First-principles data

Crystal	Space group	Case	Functional	Remark	⁶⁹Ga isotropic hyperfine coupling [MHz]	Dipolar hyperfine coupling T(⁶⁹Ga) (A∥ = A_iso + 2T) [MHz]
β-Ga2O3	C2/m, No. 12	aluminum-on-gallium substitution next to a zinc-on-gallium substitution, charge +1, spin 1, on the Ga site with 4 O at a mean 1.84 Å and the Ga site with 6 O at a mean 2.00 Å, about C1 symmetry, nucleus: Ga with 4 O at 1.81 to 1.91 Å, 4.82 Å from the atom with the most spin	HSE	the isotropic part lacks core polarization	-31.2	0.42